Simulation summary

LiFeP2O7 (space group P21) by r²SCAN+U → mean Bader charge (Li) 0.92 e, mean Bader charge (Fe) 2.07 e, mean Bader charge (P) 3.89 e, mean Bader charge (O) -1.54 e
Cs<sub>2</sub>CaCe<sub>2</sub>S<sub>6</sub> (space group C2/m) by r²SCAN+rVV10 → mean Bader charge (Cs) 0.82 e, mean Bader charge (Ca) 1.52 e, mean Bader charge (Ce) 1.97 e, mean Bader charge (S) -1.18 e
MgAu<sub>2</sub>Zn<sub>4</sub> (space group R-3m) by r²SCAN → mean Bader charge (Mg) 1.63 e, mean Bader charge (Au) -1.33 e, mean Bader charge (Zn) 0.26 e
Ba3Pd7Pt2 (space group R-3m) by r²SCAN → mean Bader charge (Ba) 1.23 e, mean Bader charge (Pd) -0.40 e, mean Bader charge (Pt) -0.45 e
KAmW<sub>4</sub>O<sub>12</sub> (space group P4/mmm) by r²SCAN+U → mean Bader charge (K) 0.84 e, mean Bader charge (Am) 1.84 e, mean Bader charge (W) 2.95 e, mean Bader charge (O) -1.21 e
K<sub>2</sub>Ga<sub>2</sub>O(BO<sub>3</sub>)<sub>2</sub> (space group P321) by r²SCAN → mean Bader charge (K) 0.87 e, mean Bader charge (Ga) 1.98 e, mean Bader charge (B) 2.42 e, mean Bader charge (O) -1.51 e
Y<sub>8</sub>GaGe<sub>5</sub> (space group I-4) by r²SCAN → mean Bader charge (Y) 1.59 e, mean Bader charge (Ga) -2.04 e, mean Bader charge (Ge) -2.14 e
SrSnO3 (space group P21/m) by r²SCAN → mean Bader charge (Sr) 1.65 e, mean Bader charge (Sn) 2.41 e, mean Bader charge (O) -1.35 e